Within DD-r2SCAN, substitutional Ta on the Hf site paired with substitutional N on the O site in monoclinic hafnium dioxide (O site with Hf coordination number 4 and average bond distance 2.20 Å, supercell moment 1 μB for charge +1, 0 μB for charge 0, metastable atomic arrangement for charge +1) (remark: one charge is never the lowest (negative U); such barriers missed their lab check, and real ones can be far lower) is found to have a classical electron capture barrier at charge +1 from the configuration coordinate diagram of 2.34 eV and a Marcus barrier height for electron trapping at the defect with charge +1 of 2.46 eV. The band of the C-H stretch of CH3 bonded to N (one mode per cell) at the reacting site after the step B-O-H* + Hf(NMe2)4 → B-O-Hf(NMe2)3* + HNMe2 (earlier: BCl3 binds at O-H and loses Cl as HCl, then H2O replaces the grafted group's Cl with OH, releasing HCl (twice)) on α-cristobalite SiO2(101) with 4.9 single silanols per nm² (1.6 nm² cell) was studied in rev-vdW-DF2 (remark: the product may have lower forms), where its mean bond distance of the stretching bonds equals 1.108 Å.